First-principles data

compound & case & functional & shortest Ga-Cu distance from the solute [Å] & Bader charge of the Ga solute [e] & Voronoi volume of the Ga solute [Å³] \\
\hline
sigma-5 (310)[001] symmetric tilt grain boundary in fcc Cu with Ga impurity & most favorable segregation site, 1 solute per 0.81 nm² & r2SCAN meta-GGA & 2.31 & 0.23 & 12.4 \\